Crystal & Symmetry & Case & Theory & Remark & Result \\
\hline
trigonal NbLiO$_{3}$ & - & yttrium-on-lithium substitution ($\mathrm{Y_{Li}}$), with the pure elements as reservoirs & r²SCAN with HSE06 band edges & not checked against measurements & formation energy with Fermi level in mid gap -4.82 eV; most stable charge with Fermi level in mid gap 2 e \\
gas-phase DEA reaction CHF$_{2}$Br + e⁻ → CHF$_{2}$⁻ + Br & - & - & B2GP-PLYP-D3(BJ)//ωB97X-D3(BJ) & not checked against measurements & thermochemical threshold energy at 0 K 2.24 eV \\
aqueous-phase [SbF$_{3}$(OH)$_{3}$]− & - & octahedral, singlet & B3LYP-D4/C-PCM with 12 explicit outer waters & - & mean bond length from Sb to F 1.983 Å; mean bond length from Sb to hydroxide 1.969 Å; number of hydrogen bonds donated to the outer waters 3; number of hydrogen bonds accepted from the outer waters 7 \\
diamond cubic Si & #227 & complex of the vacancy and the vacancy ($\mathrm{Va_{Si}}$–$\mathrm{Va_{Si}}$), charge +1, spin 1/2, about C2h symmetry, nucleus: Si with 4 Si at 2.35 to 2.37 Å, 3.8 Å from the atom with the most spin, mean of 2 alike & r²SCAN on HSE06 geometries & the ground state is unsure; not the lowest state that a search found; the isotropic part lacks core polarization & isotropic ²⁹Si hyperfine coupling a -21.6 MHz; axial ²⁹Si hyperfine coupling b (A∥ = a + 2b) -2.71 MHz \\
Al$_{2}$O$_{3}$ on indium-terminated (001) InP & - & mean line of the regular P atoms inside the InP in a stack & HSE06 ΔSCF & one small model of the interface & core-level P 2p3/2 binding energy (from the valence band maximum of InP, calibrated to one measured line) 127.65 eV \\
gas-phase reaction Li(EtCp) → Li + EtCp & - & - & PBE0-D3(BJ) & - & shortest Li-C distance to the leaving ligand in the reactant 2.077 Å; longest Li-C distance to the leaving ligand in the reactant 2.097 Å; total Wiberg-Mayer bond order to the leaving ligand 0.24; Bader charge on the leaving ligand in the reactant -0.87 e; electronic dissociation energy to unrelaxed fragments 359 kJ/mol \\
low-density a-InGaZnO$_{4}$ model with ρ = 4.75 g·cm⁻³ & - & 11 non-hydroxyl O atoms (those within 4 Å of the defect) at interstitial H (charge -1; as a hydroxyl; nearest metals Ga at 2.4 Å, Ga at 2.5 Å, Zn at 2.5 Å, Zn at 3.2 Å and In at 3.4 Å) & DFT-r2SCAN & not checked against measurements; a learned potential made the glass; metals trap two of the electrons, and in HSE06 such forms are almost never as stable as charge +1; includes a lasting rearrangement of the glass; without the cell's charged background, about 0.2 eV higher per unit of positive charge & mean initial-state O 1s binding-energy shift (relative to the same atoms without the defect) 0.23 eV \\
gaseous GaBr3(py) & - & name: tribromo(pyridine)gallium & ωB97M-V//ωB97X-D3(BJ) & - & C 2p share of the extra electron's orbital in the relaxed anion 74 %; N 2p share of the extra electron's orbital in the relaxed anion 23 %; root-mean-square radius of the extra electron's orbital in the relaxed anion 2.0 Å \\
gaseous PtO3 & - & name: platinum trioxide & ωB97X-D3(BJ) & - & zero-point energy 0.218 eV \\
alpha-quartz SiO2 & P3221 & As on Si's site next to B on Si's site, in its lowest form at each charge & DFT-HSE06 & the supercell may bias an open shell's anisotropy; not checked against measurements & transition level above the valence band top at a hydrostatic volume change of -1.5% (+1/0) 0.750 eV; transition level above the valence band top at a hydrostatic volume change of +1.5% (+1/0) 0.686 eV; transition level above the valence band top at +2% biaxial strain in the (001) plane (+1/0) 0.642 eV; transition level above the valence band top at -1% strain under uniaxial stress along [100] in the most favourable orientation (+1/0) 0.719 eV; transition level above the valence band top at +1% strain under uniaxial stress along [100] in the most favourable orientation (+1/0) 0.683 eV \\
gas-phase reaction GaMe2(OiPr) + H2O → GaMe(OH)(OiPr) + CH4 & - & - & CCSD(T)//PBE0-D3(BJ) & not checked against measurements; the barrier from the reactants' complex may be much higher & activation enthalpy at 298 K (one step, from separated reactants) 67.1 kJ/mol \\
(001)-oriented ferroelectric PbTiO$_{3}$ film (P4mm) sandwiched between short-circuited nickel-terminated NiAl(001) electrodes & - & 17 cation planes thick, ending in TiO2, CsCl-type NiAl strained to fit the film, abrupt single-domain model & PBEsol on r²SCAN+rVV10 geometries & the same calculation in HSE06 missed its lab check; carriers spilled into the film in r2SCAN+rVV10, so barriers and fields reflect a pinned band edge, not the interface & electron barrier (interface that the polarization points away from) 0.55 eV; electron barrier (interface that the polarization points toward) -0.42 eV; hole barrier (interface that the polarization points away from) 1.09 eV; hole barrier (interface that the polarization points toward) 2.06 eV \\
Al$_{0.67}$Sc$_{0.33}$N (wurtzite), La content 8.33% of cation sites & - & (0001) film at +2% biaxial strain, one quasi-random Al28Sc16La4N48 cell, uniform polarization reversal through the layered hexagonal structure & DFT-r2SCAN & the same calculation in r2SCAN+rVV10 missed its lab check; real films switch at far lower fields & intrinsic coercive field from the path's steepest slope (forward) 19.8 MV/cm; intrinsic coercive field from the path's steepest slope (backward) 20.9 MV/cm \\
SnCl4 adsorbed on hydroxylated monoclinic ZrO2(-111), with 4.5 bridging OH per nm² & - & coverage 0.75 per nm², intact & rev-vdW-DF2//r²SCAN+rVV10 & not checked against measurements; a bond of the surface opens & adsorption energy (negative if bound) -2.22 eV \\
gas-phase dissociation dioxane → C4H7O2 (SMILES [CH]1COCCO1) + H & - & parent molecule: 1,4-dioxane & CCSD(T)//ωB97X-D3(BJ) & not checked against measurements & bond dissociation energy at 0 K 4.12 eV \\
wurtzite ZnO with Na on 4.17% of the cation sites and In on 4.17% of the cation sites & - & stress-free, one quasi-random Zn44Na2In2O48 cell & DFT-r2SCAN & not checked against measurements & longitudinal sound speed along c at open circuit 6.24 km/s \\
gas-phase reaction SiCl3(OiPr) → SiCl2(OiPr) + Cl & - & - & a collision-limit estimate on PBE0-D3(BJ) & not checked against measurements & log10 of an upper bound on the high-pressure rate constant in s⁻¹ (200 °C) -32.9; log10 of an upper bound on the high-pressure rate constant in s⁻¹ (300 °C) -24.1; log10 of an upper bound on the high-pressure rate constant in s⁻¹ (400 °C) -17.9 \\
dissociative electron capture by gaseous ScOBr to give ScBr + O⁻ & - & - & B2GP-PLYP-D3(BJ)//ωB97X-D3(BJ) & not checked against measurements; a ground state's spin is unsure & thermochemical threshold energy at 0 K 5.88 eV \\
AlCl₂⁺ formation from gas-phase AlCl₃ (e⁻ + AlCl₃ → AlCl₂⁺ + Cl + 2e⁻) & - & - & PBE0-D3(BJ)//ωB97X-D3(BJ) & not checked against measurements & thermochemical threshold energy at 0 K 12.75 eV \\
ScF$_{3}$(100) at its fivefold site & - & reaction Sc* + 3 F* + 3 SiI4(g) → Sc vacancy + ScI3(g) + 3 SiFI3(g) at a top Sc atom (originally bonded to 5 F), 1.62 nm² cell & rev-vdW-DF2//r²SCAN+rVV10 & r2SCAN+rVV10 missed its lab check on which materials etch; the vacancy's form may be peculiar to r2SCAN+rVV10 & overall reaction energy per atom removed 4.37 eV \\
reaction TaCl$_{5}$* + AlI$_{3}$* → AlClI$_{3}$* + TaCl$_{4}$* on the Al-terminated Al$_{3}$Ta(110) surface & - & - & r²SCAN+rVV10//rev-vdW-DF2 & the same calculation in rev-vdW-DF2 missed its lab check; the path may rise further; a much lower path may exist; only an estimate, as no saddle converged; further bonds break past the saddle & activation barrier from the separately adsorbed reactants 1.80 eV \\
one Ti atom on free-standing graphene with a single C vacancy whose 3 rim atoms are replaced by N & - & - & r²SCAN+rVV10 & not checked against measurements; leaving the opening costs more & barrier to pass through the sheet from where it lands 2.29 eV \\
4H-SiC & - & nickel-on-silicon substitution ($\mathrm{Ni_{Si}}$), 4H polytype, charge 0, spin 1, on the hexagonal site of Si, about Cs symmetry, nucleus: C with 3 Si at 1.86 Å and 1 Ni at 1.95 Å, 1.95 Å from the atom with the most spin & r²SCAN on HSE06 geometries & in a test radical the isotropic part was over 25% off the all-electron value & isotropic ¹³C hyperfine coupling a 30.8 MHz; axial ¹³C hyperfine coupling b (A∥ = a + 2b) 11.2 MHz \\
sellaite (MgF$_{2}$) & - & lanthanum-on-magnesium substitution ($\mathrm{La_{Mg}}$) & DFT-r2SCAN & this charge state isn't settled & distance from the La atom to its nearest neighbour, F (charge 0) 2.34 Å; displacement of the La atom from the lattice site (charge 0) 0.15 Å \\
Mo(110), with half a layer of O in threefold hollows (2×1) & - & surface Mo atom (bonded to H, O and 10 Mo; 1.2 Å below the adsorbate-free surface's top heavy atom; one of 2 alike) beside reacted SiHMe3 (split into C3H9Si (on O) and H (on Mo)), coverage 0.89 per nm² & r²SCAN on r²SCAN+rVV10 geometries & other products may be lower & Bader charge of Mo (ground state) 0.33 e; Bader charge of Mo (with the core hole, counting its charge) -0.11 e; range of the initial-state Mo 3d5/2 shifts over the like atoms (highest less lowest) 0.19 eV \\
clean Cu(100) & - & MoF6 adsorbed, 1.01 nm² cell & rev-vdW-DF2//r²SCAN+rVV10 & this method missed its lab check on desorption & molecular adsorption energy (negative if bound) -1.12 eV \\
an N vacancy near the interface of Si3N4 on the polar faces of Al0.25Ga0.75N & - & 3.7 Å into the amorphous Si3N4 from interface 2, the N face, (000-1), of Al0.25Ga0.75N against Si3N4, at a site bonded to 3 Si & DFT-HSE06 & one site in one model; includes a wider rearrangement of the stack; the carrier is trapped on other atoms nearby; not converged with the cell's size; this method missed its lab check & effective correlation energy U (charge +1) 1.11 eV; effective correlation energy U (charge 0) 0.41 eV \\
NH$_{3}$-assisted Sn-O hydrolysis step in aqueous etching of SnO$_{2}$ (modeled by the Sn(OH)$_{3}$-OSn(OH)$_{3}$ cluster) & - & 3 further explicit waters, etchant at 1 mol/L, hydrolysis & PBE0-D3(BJ)/SMD//B3LYP-D4 & this method missed its lab check; the metal has fewer neighbors than in many solids, so may react far more easily than its film; the metal may hold too few waters; ωB97M-V's barriers on metals are below measured ones; forms with a further bridge, which can be much lower, were left out & Gibbs energy barrier at 25 °C (largest rise from the reactants or any minimum reached first) 35.5 kJ/mol; log10 of the Eyring rate per bond in s⁻¹ (25 °C, 1 mol/L of etchant) 6.6 \\
Br⁺ fragment ion production via e⁻ + ScCl$_{2}$Br → ScCl$_{2}$ + Br⁺ + 2e⁻ in the gas phase & - & - & r²SCAN-D4//ωB97X-D3(BJ) & not checked against measurements & thermochemical threshold energy at 0 K 16.45 eV \\
Rh in place of one Ti atom 1.0 Å below the Si-terminated C54-TiSi2(111) surface & - & axes a < b < c & BEEF-vdW on rescaled rev-vdW-DF2 geometries & the same calculation in rev-vdW-DF2 missed its lab check on pure metals; the clean surface is partly reconstructed & substitution energy (Rh taken from solid Rh, Ti returned to solid Ti) -0.23 eV; segregation energy (from the like site 4.7 Å deep, negative if this site is favored) -0.97 eV \\
Y-substituted rutile TiO$_{2}$ with interstitial hydrogen (8-f.u. supercell, 2 Y_Ti, 2 H_i) & - & lowest arrangement found, stress-free, space group Ima2, the ideal rutile cell's axes a ≤ b, single domain at 0 K and fixed strain & DFT (LDA) & the same calculation in r2SCAN+rVV10 missed its lab check; undoped rutile TiO2 comes out much too soft & lowest principal static permittivity 23.6; middle principal static permittivity 53.2; highest principal static permittivity 54.3 \\
HCO(ads) → CO(ads) + H(ads) on RhAl(110) with mixed Al/Rh termination & - & - & harmonic transition-state theory on optB88-vdW//rev-vdW-DF2 & the same calculation in rev-vdW-DF2 missed its lab check on barriers & log10 of the forward rate constant in s⁻¹ (200 °C) 6.2; log10 of the forward rate constant in s⁻¹ (300 °C) 7.4; log10 of the forward rate constant in s⁻¹ (400 °C) 8.3; log10 of the backward rate constant in s⁻¹ (300 °C, per site at unit coverages) -2.6 \\